DFT results

[r2SCAN+D3(BJ)-ATM] strontium metavanadate (SrV2O6) in C2/m: E_form = -2.80 eV atom⁻¹
[DFT-PBEsol] Ca2AlF8 in C2/m, +4.5% shear strain between [100] and [010] (remark: without LO-TO splitting): highest phonon wavenumber at q = 0 (without LO–TO splitting) = 604 cm^-1
[DFT-HSE06] Cd4Zn2Se2Te3S in P1, -1% biaxial strain in the (100) plane: lattice parameter a = 7.143 angstrom, lattice parameter b = 7.453 angstrom, length of lattice vector c = 7.455 angstrom, density ρ = 5.543 g/cm³, mean NN distance = 2.531 angstrom, smallest first-neighbour distance of zinc = 2.360 angstrom
[mBEEF] Rb2ZrClBr5 in I4mm (remark: doubtful): average electron effective mass = 2.01 m_0
[DFT-r2SCAN] Ge3As4 in P-43m (remark: without LO-TO splitting): highest phonon wavenumber at q = 0 (without LO–TO splitting) = 279 cm^-1
[GW (G0W0@r2SCAN)] Cu3VS3Se in R3m: calculated band gap Eg = 1.96 eV
[PET-OMat-S (machine-learned potential)] Nb4Pt in R-3m: wavenumber of the lowest-lying optical phonon at the Brillouin zone centre (negative if imaginary) = 104.4 cm^-1
[mBEEF] CsAlTe2 in C2/c: cell volume per atom = 44.4 Å^3/atom
[rVV10] Ta3S2 in I4/mmm, on the lattice of V3S2 (remark: doubtful: a control may not isolate what it is meant to, or may not be quite as described; without LO-TO splitting): highest phonon wavenumber at q = 0 (without LO–TO splitting) = 393 cm^-1
[PET-OMat-S (machine-learned potential)] C54 titanium digermanide, -2% biaxial strain in the (100) plane: strain energy per atom = 12.05 meV per atom, average in-plane stress (tensile positive) = -6.152 GPa
[DFT-PBEsol] Zn3CdSSe2Te in Cm (remark: doubtful): average ε∞ = 7.747, direction-averaged n(0) = 2.783
[rVV10] SnGeTi2O6 in Pm (remark: doubtful: the cell and its end members may not have kept one structure): mixing energy relative to SnTiO3 and GeTiO3 in the P21/m structure = 6.079 meV per atom
[DFT-r2SCAN] YCu2Al3 in P6/mmm: E_form = -0.49 eV atom⁻¹
[DFT-HSE06] Fe2Co3Sn in P-3m1: wavenumber of the lowest-lying optical phonon at the Brillouin zone centre (negative if imaginary) = 162.1 cm^-1
[DFT-PBEsol] NiCu4 in I4/m, -2.4% biaxial strain in the (001) plane (remark: without LO-TO splitting): highest phonon wavenumber at q = 0 (without LO–TO splitting) = 266 cm^-1
[MVS] TiSnO4 in Cmmm: calculated band gap Eg = 2.29 eV
[DFT-r2SCAN] germanium diselenide (GeSe2) in I-42d, +3% biaxial strain in the (110) plane, other dimensions held: static dielectric constant = 9.0
[PBEsol+U+SOC] SrFeCoP2 in I-4m2: DOS near EF (about ±0.2 eV) = 0.445 states/eV per atom
[DFT-HSE06] LiCu3SSe in P3m1: cell volume per atom = 21.6 Å^3/atom
[RS-DDH] 4H-silicon carbide in P63mc: calculated minimum direct band gap = 4.471 eV [measured: SiC (3C, F-43m): smallest direct gap 6.0 eV (298 K)]
[PBEsol+D3] AgBiF4 in I41/amd: calculated minimum direct band gap = 2.755 eV
[HSEsol] silicon diselenide (SiSe2) in C222: calculated minimum direct band gap = 1.671 eV
[GW (G0W0@r2SCAN)] Cd2ZnS3 in Cmc21: calculated minimum direct band gap = 2.494 eV
[r2SCAN+D3(BJ)] CaThBr6 in C2/m (remark: doubtful): average electron effective mass = 7.89 m_0